formula & symmetry & system & functional & remark & A_iso(¹¹⁵In) [MHz] & ¹¹⁵In anisotropic HF coupling A_aniso (A∥ = A_iso + 2A_aniso) [MHz] \\
\hline
bixbyite In2O3 & Ia-3 & Mo on In's site, charge +1, spin 1, on the In site with 6 O at a mean 2.19 Å, about C2 symmetry, nucleus: In with 6 O at 2.12 to 2.30 Å, 3.39 Å from the atom with the most spin, mean of 2 alike & DD-PBE0 on HSE06 geometries & the isotropic part lacks core polarization & 76.8 & 1.31 \\